[r2SCAN] Ni3Ga3Ge (R-3m): net magnetization = 0.00 μB per atom
[r2SCAN] LaMoO4Cl (Pc, No. 7): shear modulus = 32 GPa, tensile modulus = 83 GPa
[r²SCAN+rVV10] WSeS (P-3m1, No. 164): formation energy = -0.75 eV/atom
[r2SCAN] Tc9Al10Ge8 (I4mm, No. 107): shear modulus = 143 GPa, tensile modulus = 342 GPa
[HSE06] VS2 (P-62c, No. 190): theoretical min. direct gap = 0.97 eV
[r2SCAN] MgAl2N2 (P63/mmc, No. 194): density = 3.16 g/cc, energy relative to competing phases = 184 meV per atom, cohesive energy per atom = 4.82 eV/atom
[HSE06] Na3Er4CuPd24O32 (Imm2): formation energy = -1.13 eV/atom
[PBEsol] Hf5TlB8Bi (P3m1, No. 156): shear modulus = 84 GPa, tensile modulus = 206 GPa
[HSE06] Y3AlC3 (P63/m, No. 176): theoretical min. direct gap = 1.14 eV, theoretical band gap with SOC = 0.79 eV
[HSE06] InAsO4 (I-4, No. 82): V/N = 19.8 Å³/atom
[r²SCAN+D4] Hf2TaSe6 (P-31m): density = 7.65 g/cc, energy relative to competing phases = 47 meV per atom, electronic DOS g(EF) = 0.39 per eV per atom
[r2SCAN] Ag3CuRh2O6 (C2/m): theoretical Eg = 0.00 eV